crystal & case & functional & remark & Bader charge of the reacting W atom at the transition state [e] & Bader charge of the reacting Ta atom at the transition state [e] & Bader charge of the reacting N atom at the transition state [e] \\
\hline
W (110), bare & reaction Ta(NtBu)(NMe2)3 → Ta(NtBu)(NMe2)2* + NMe2* (Ta(NtBu)(NMe2)3 = (tert-butylimido)tris(dimethylamido)tantalum) at a full inhibitor layer of butanethiol (bound by BuSH → C4H9* + S* + ½ H2; 2.7 per nm²), less one molecule per cell,, in-plane cell area 1.48 nm² & r2SCAN+rVV10 & the inhibitors move aside, over an unknown barrier & 0.46 & 2.12 & -1.20 \\